| Formula | Space group | System | Method | Remark | DOS within ~0.4 eV of EF [states/eV per atom] |
|---|---|---|---|---|---|
| famatinite Cu3SbS4 | I-42m, No. 121 | - | DFT-r2SCAN | - | 0.272 |
| CaZrPt6 | P4/mmm, No. 123 | substitutional scandium impurity at the zirconium site (ScZr), on 1 of 4 sublattice sites | DFT-PBE | doubtful | 0.671 |